{"formula": "(100)-oriented W2Mo surface", "sg": "C2/m, no. 12", "case": "19.1 Å film", "xc": "DFT-r2SCAN", "WF [eV]": 3.98}
{"formula": "(110)-oriented β-mercuric sulfide surface", "sg": "F-43m, no. 216", "case": "16.7 Å film", "xc": "r2SCAN+rVV10", "electron affinity (EA) [eV]": 5.26}
{"formula": "spinel MgRh2O4", "sg": "Fd-3m", "case": "neutral Mg vacancy, 28-atom cell, from the pure elements", "xc": "DFT-PBE", "formation enthalpy [eV]": 4.53}
{"formula": "Pb3SiC2", "case": "ultrathin sheet", "xc": "DFT-PBEsol", "remark": "doubtful", "WF [eV]": 4.56}